gas-phase ion-pair formation e⁻ + BEtCl → BCl⁻ + C2H5⁺ + e⁻ by B2GP-PLYP-D3(BJ)//ωB97X-D3(BJ) (remark: not checked against measurements) → thermochemical threshold energy at 0 K 10.83 eV
(Ca, Hf) co-doped layered hexagonal AlN with 12.5% Ca and 12.5% Hf on the cation sites, layers held flat, fully relaxed, single Al36Ca6Hf6N48 SQS by LDA (remark: not checked against measurements) → lattice constant a 3.408 Å, lattice constant c 4.296 Å
Nb2B3 (Cmcm, no. 63) by optB88-vdW//rev-vdW-DF2 (remark: not checked against measurements) → harmonic free energy of formation at 200 °C -0.722 eV/atom, harmonic free energy of formation at 300 °C -0.719 eV/atom, harmonic free energy of formation at 400 °C -0.716 eV/atom
SrPd5 (P6/mmm, no. 191), orientation-averaged, single crystal, diffuse surface scattering (p = 0) by r2SCAN + a Boltzmann size-effect model (remark: not checked against measurements; its bulk resistivity comes from a calculation that missed its lab check) → thin-film resistivity at 295 K (5 nm thick) 32.3 μΩ cm, thin-film resistivity at 295 K (10 nm thick) 26.4 μΩ cm, thin-film resistivity at 295 K (20 nm thick) 23.2 μΩ cm, thin-film resistivity at 295 K (50 nm thick) 21.4 μΩ cm
gas-phase ion-pair dissociation e⁻ + C2H5I → CH3CHI⁺ + H⁻ + e⁻, parent molecule: iodoethane by PBE0-D3(BJ)//ωB97X-D3(BJ) (remark: not checked against measurements) → thermochemical threshold energy at 0 K 11.10 eV
polar orthorhombic (Pca21) Hf0.5Zr0.5O2 with Al on 6.25% of the cation sites and Ta on 6.25% of the cation sites, cell and ions relaxed to zero stress, single Hf14Zr14Al2Ta2O64 SQS cell, single-domain state, 1 along the long axis, 3 along P measured from the fluorite phase by PBEsol (remark: not checked against measurements) → elastic constant C44 81 GPa, elastic constant C55 76 GPa, elastic constant C66 114 GPa
monoclinic (P21/c) HfO2 with Y on 12.5% of the cation sites and Ta on 12.5% of the cation sites, stress-free, one quasi-random Hf24Y4Ta4O64 cell by r2SCAN+rVV10 → mean Born effective charge of Y 3.93 e, mean Born effective charge of Hf 5.17 e, mean Born effective charge of Ta 6.19 e, mean Born effective charge of O -2.57 e
α-Al2O3(0001) (hydroxylated, bridging OH: 15.3 nm⁻²), band of the O-H stretch of hydrogen-bonded OH bonded to two Al (the 4th highest in wavenumber of 4 such; one mode per cell) at the reacting site before the step O-H* + O-MoF5* → (O)2MoF4* + HF (earlier: MoF6 binds at O-H and loses F as HF), computational cell 1.4 nm² in area by r2SCAN+rVV10 (remark: such values missed their lab check in r2SCAN+rVV10) → harmonic wavenumber 3595 cm-1, harmonic wavenumber with D in place of H 2617 cm-1
a-TiO2 with chemisorbed Ru(EtCp) (OH: 4.1 nm⁻², bound through O, formed from Ru(EtCp)2 + O-H* with EtCpH released), H2 adsorbed, 1.46 nm² of surface per supercell by rev-vdW-DF2//r2SCAN+rVV10 (remark: not checked against measurements; includes a rearrangement of the surface; one patch of a glass that a learned potential made; the adsorbed molecule has a nearly broken bond) → molecular adsorption energy (negative if bound) -0.22 eV
a-InZnO (In:Zn = 1:2), Zn atom (bonded to 4 O; 3.92 Å from the defect) at an O vacancy holding two H (charge 0; as two H on metals; the missing O was bonded to 4 In; nearest metals In at 2.3 Å, In at 2.6 Å, In at 2.6 Å, In at 2.8 Å and Zn at 3.0 Å) by r2SCAN (remark: such values missed their lab check; a learned potential made the glass; the sign means little, as η is near 1) → quadrupole coupling C_Q of ⁶⁷Zn 15.6 MHz, field-gradient asymmetry η 0.90
InGaZnO4 in the amorphous state, O atom (neighbours Zn at 1.87 Å (which has 4 O), In at 2.08 Å (5 O), In at 2.16 Å (6 O), Zn at 2.32 Å (4 O); 2.36 Å from the defect) at an O vacancy holding two H (charge +1; as two H on metals; the missing O was bonded to 2 In, 1 Ga and 1 Zn; nearest metals Ga at 2.1 Å, In at 2.2 Å, Zn at 2.3 Å, In at 2.5 Å and Zn at 3.2 Å) by HSE06 on r2SCAN geometries (remark: a learned potential made the glass; the structure isn't a minimum in HSE06; this form is never the stable one in HSE06) → net s spin on the atom (in its PAW sphere) 0.007 electrons, net p spin on the atom (in its PAW sphere) 0.179 electrons
gas-phase dissociative ionization e⁻ + MoO(NMe2) → MoO + NMe2⁺ + 2 e⁻ by r2SCAN-D4//ωB97X-D3(BJ) (remark: not checked against measurements; a ground state's spin is unsure; the ion is taken intact, though it has a lower isomer) → thermochemical threshold energy at 0 K 12.11 eV